First-principles data

intermediate in the aqueous cleavage of the Si-O bond of Si(OH)3-OAl(OH)3⁻ (a cluster model of a silicate of Al) by F⁻, 3 further explicit waters, etchant at 1 mol/L, associative path; at this point: adduct / ωB97M-V/SMD//B3LYP-D4 (remark: continuum solvation is poor at so high a charge) / Si-O Wiberg bond order (bond to the leaving group) 0.75 / intrinsic atomic orbital charge on the central Si 1.88 e / intrinsic atomic orbital charge on the leaving O -1.08 e / Si-F Wiberg bond order (new bond) 0.36
second intermediate in the aqueous cleavage of the Si-O bond of SiF-O at a corner of the cage Si4O6, whose other corners bear H (a cluster model of SiO2) by water, 3 further explicit waters, in pure water, associative path; at this point: adduct / ωB97M-V/SMD//B3LYP-D4 / Si-O Wiberg bond order (bond to the leaving group) 0.54 / intrinsic atomic orbital charge on the central Si 1.90 e / intrinsic atomic orbital charge on the leaving O -1.04 e
the third intermediate in the aqueous cleavage of the Si-O bond of Si(OH)2-O in the ring Si(OH)2O(Si(OH)2O)3 (a cluster model of SiO2) by HF with H3O⁺, 3 further explicit waters, etchant at 1 mol/L, its parts already together, associative path; at this point: adduct / ωB97M-V/SMD//B3LYP-D4 / Si-O Wiberg bond order (bond to the leaving group) 0.34 / intrinsic atomic orbital charge on the central Si 1.94 e / intrinsic atomic orbital charge on the leaving O -0.85 e / Si-F Wiberg bond order (new bond) 0.51
the first transition state in the aqueous cleavage of the Si-O bond of Si(OH)3-OSiH3 (a cluster model of SiO2) by NH2OH (by its O), 3 further explicit waters, etchant at 1 mol/L, associative path; at this point: Si-O forms / ωB97M-V/SMD//B3LYP-D4 / Si-O Wiberg bond order (bond to the leaving group) 0.65 / intrinsic atomic orbital charge on the central Si 1.89 e / intrinsic atomic orbital charge on the leaving O -1.03 e / Si-O Wiberg bond order (forming bond) 0.19
second transition state in the aqueous cleavage of the Si-O bond of SiF3-OSiH3 (a cluster model of SiO2) by HF2⁻ with NH4⁺, 3 further explicit waters, etchant at 1 mol/L, its parts already together, associative path; at this point: Si-F forms and 3 H transfers / ωB97M-V/SMD//B3LYP-D4 / Si-O Wiberg bond order (bond to the leaving group) 0.63 / intrinsic atomic orbital charge on the central Si 2.02 e / intrinsic atomic orbital charge on the leaving O -1.01 e / Si-F Wiberg bond order (forming bond) 0.10
first reaction intermediate formed when HF breaks the Si-O bond of SiF3-OSi(OSiH3)3 (a model cluster for SiO2) in water, 3 further explicit waters, etchant at 1 mol/L, associative path; at this point: adduct / ωB97M-V/SMD//B3LYP-D4 / Si-O Wiberg bond order (bond to the leaving group) 0.66 / intrinsic atomic orbital charge on the central Si 2.06 e / intrinsic atomic orbital charge on the leaving O -1.01 e
intermediate that forms when the F⁻ ion cleaves the Si–O bond of an aqueous Si(OSiH3)(OH)2-OH cluster representing SiO2, 3 further explicit waters, etchant at 1 mol/L, associative path; at this point: adduct / ωB97M-V/SMD//B3LYP-D4 / Si-O Wiberg bond order (bond to the leaving group) 0.69 / intrinsic atomic orbital charge on the central Si 1.90 e / intrinsic atomic orbital charge on the leaving O -0.91 e / Si-F Wiberg bond order (new bond) 0.46
second intermediate in the aqueous cleavage of the Si-O bond of Si(OSiH3)(OH)2-OSiH3 (a cluster model of SiO2) by HF with H3O⁺, 3 further explicit waters, etchant at 1 mol/L, its parts already together, associative path; at this point: adduct / ωB97M-V/SMD//B3LYP-D4 / Si-O Wiberg bond order (bond to the leaving group) 0.67 / intrinsic atomic orbital charge on the central Si 1.92 e / intrinsic atomic orbital charge on the leaving O -1.01 e / Si-F Wiberg bond order (new bond) 0.49
the second intermediate in the aqueous cleavage of the Si-O bond of Si(OH)3-OSi(OH)3 (a cluster model of SiO2) by acetic acid, 3 further explicit waters, etchant at 1 mol/L, associative path; at this point: adduct / ωB97M-V/SMD//B3LYP-D4 / Si-O Wiberg bond order (bond to the leaving group) 0.39 / intrinsic atomic orbital charge on the central Si 1.88 e / intrinsic atomic orbital charge on the leaving O -0.85 e
the second transition state in the aqueous cleavage of the Si-O bond of Si(CH(CH3)2)(OH)2-OSiH3 (a cluster model of a low-k film or a silane's monolayer) by water (helped by H3PO4), 3 further explicit waters, etchant at 1 mol/L, associative path; at this point: Si-O breaks and H transfer / ωB97M-V/SMD//B3LYP-D4 / Si-O Wiberg bond order (bond to the leaving group) 0.32 / intrinsic atomic orbital charge on the central Si 1.77 e / intrinsic atomic orbital charge on the leaving O -0.84 e
TS2 (Si–O hydrolysis by H2O, SiO2 model cluster Si(OSiH3)2F-OSiH3, aqueous phase), 3 further explicit waters, in pure water, associative path; at this point: 2 H transfers / ωB97M-V/SMD//B3LYP-D4 / Si-O Wiberg bond order (bond to the leaving group) 0.68 / intrinsic atomic orbital charge on the central Si 1.89 e / intrinsic atomic orbital charge on the leaving O -1.02 e
first intermediate in the aqueous cleavage of the Si-O bond of Si(OH)3-OPO(OH)2 (a cluster model of phosphosilicate glass) by water, 3 further explicit waters, in pure water, associative path; at this point: adduct / ωB97M-V/SMD//B3LYP-D4 / Si-O Wiberg bond order (bond to the leaving group) 0.54 / intrinsic atomic orbital charge on the central Si 1.89 e / intrinsic atomic orbital charge on the leaving O -0.98 e